DFT results

Bi1 F2 Se2 Y1 in Pm, monoclinic by DFT-LDA (remark: doubtful: it includes the strain energy of another functional's geometry) → excess enthalpy over a mechanical mixture of P3m1 BiSeF and P3m1 YSeF -3.345 meV atom⁻¹